crystal & space group & case & functional & remark & result & experiment \\
\hline
GaNaO$_2$ & R$\bar{3}$m & biaxially strained by +3% in the (0001) plane, cell otherwise fixed & r2SCAN+rVV10 & - & energy relative to the unstrained cell 21.94 meV/atom; mean in-plane stress, positive in tension 10.87 GPa & - \\
GaIn$_2$Sn$_3$Sr$_2$Zn$_2$ & C2 & - & r2SCAN meta-GGA & - & density of states within about 0.2 eV of the Fermi level 0.263 states/eV per atom & - \\
Au$_4$Ba$_2$GaIn$_2$Zn & C222 & biaxially strained by +2% in the (001) plane, cell otherwise fixed & DFT (PBEsol) & - & lowest optical phonon at the zone centre (negative if imaginary) 24.27 cm⁻¹ & - \\
Ba$_2$CuF$_2$O$_2$ & I4/mmm & - & HSE06 hybrid DFT & - & density of states within about 0.2 eV of the Fermi level 0.085 states/eV per atom; shear modulus (Hill average) 38.68 GPa; Young's modulus (Hill average) 100.6 GPa; elastic constant C11 160.1 GPa; elastic constant C12 64.31 GPa; elastic constant C13 44.81 GPa & - \\
CrRh$_3$ & P6$_3$/mmc & - & optB86b-vdW & - & magnetic moment 0.16 μB/atom & - \\
ZrS3 & P21/m & +3% uniaxial strain along [010] & GFN1-xTB (tight binding) & doubtful: it relaxed to a cell whose proportions differ from the given one's by over 8%; without LO-TO splitting & highest zone-center phonon 473 cm-1 & unstrained ZrS3 (P21/m): highest zone-centre phonon 530 cm⁻¹ (298 K, Ag mode, Raman) \\
S$_4$TeZn$_5$ & I$\bar{4}$m2 & - & Stillinger-Weber (force field) & - & bulk modulus 88 GPa & - \\
NiAs-type AlP & P63/mmc & at 2 GPa & GFN1-xTB (tight binding) & - & lowest optical phonon at the zone centre (negative if imaginary) 163.3 cm⁻¹ & - \\
Be$_2$HgMgTe$_4$ & P3m1 & in the unit cell of CdHgBe$_2$Te$_4$ & r2SCAN meta-GGA & without LO-TO splitting & highest zone-center phonon 472 cm-1 & - \\
As$_2$In$_3$ & R$\bar{3}$m & - & vdW-DF3-opt2 & - & volume 24.6 Å³/atom & - \\
Mn2W & I4/mmm & - & DFT (PBEsol) & doubtful: it relaxed to a cell whose proportions differ from the given one's by over 8% & density of states within about 0.4 eV of the Fermi level 1.444 states/eV per atom; spin polarisation near the Fermi level 57.37 %; highest zone-centre vibration of the computed cell 234.6 cm⁻¹; largest spin moment on one atom 1.277 μB & - \\
AgAuLaPd$_2$Pt & Cm & - & r2SCAN+SOC & - & density of states within about 0.4 eV of the Fermi level 0.502 states/eV per atom; energy of mixing from LaPd2Pt2Ag and LaPd2Au2Ag in the Imm2 structure 2.171 meV/atom & - \\
SiZr$_2$ & I4/mcm & - & PET-MAD-S 1.6 (machine-learned potential) & without LO-TO splitting & highest zone-center phonon 317 cm-1 & - \\
AlInN$_2$ & R3m & - & HSE06 hybrid DFT & - & calculated band gap 1.67 eV & Al0.5In0.5N (alloy, wurtzite, P63mc): optical gap 2.56 eV (film, sputtered on sapphire, degenerate n-type 10^20-10^21 cm-3, Burstein-Moss shifted) \\
Zn6TiO8 & Fm-3m & - & r2SCAN meta-GGA & - & lowest optical phonon at the zone centre (negative if imaginary) 65.25 cm⁻¹; mean electronic relative permittivity 4.707; long-wavelength refractive index (mean over directions) 2.170; birefringence (extraordinary less ordinary index) 0.000 & - \\
CaSbSn$_2$ & P4/mmm & under biaxial strain of -1.5% in the (001) plane & PET-OMat-S (machine-learned potential) & - & lowest optical phonon at the zone centre (negative if imaginary) 42.25 cm⁻¹ & - \\
Ge$_5$Si$_3$ & R3m & - & PET-MAD-S 1.6 (machine-learned potential) & - & formation energy 0.01 eV/atom & - \\
F$_3$P & Ama2 & under 0.5 GPa pressure & PBEsol+D3(BJ) & - & volume 13.7 Å³/atom & - \\
In4Cu4BiSb3 & P-43m & - & DFT (PBEsol) & - & formation energy 0.05 eV/atom & - \\
AlIn$_7$ & P$\bar{6}$m2 & - & HSE06 hybrid DFT & doubtful: it includes the strain energy of another functional's geometry & formation energy 0.08 eV/atom & - \\
Cd$_4$MgS$_5$ & I$\bar{4}$m2 & - & DFT (PBEsol) & - & elastic constant C13 54.39 GPa; elastic constant C33 71.96 GPa; elastic constant C44 26.22 GPa; Poisson's ratio (Hill average) 0.368; longitudinal speed of sound in a polycrystal 4.415 km/s; transverse speed of sound in a polycrystal 2.015 km/s & - \\
AsBBaIr$_2$ & I4mm & - & r2SCAN meta-GGA & - & density of states within about 0.2 eV of the Fermi level 0.273 states/eV per atom; Drude plasma energy (mean over directions) 2.586 eV; Drude plasma energy (in the basal plane) 2.529 eV; Drude plasma energy (along c) 2.696 eV; resistivity times mean free path, ρλ (mean over directions) 32.92 10⁻¹⁶ Ω m²; resistivity times mean free path, ρλ (in the basal plane) 34.76 10⁻¹⁶ Ω m² & - \\
Nb2Fe3Sn2 & R3m & - & MACE-MPA-0 (machine-learned potential) & - & bulk modulus 196 GPa & - \\
Mg4GeSe5 & I4/m & +1% biaxial strain in the (001) plane & r2SCAN meta-GGA & - & calculated smallest direct gap 1.502 eV & - \\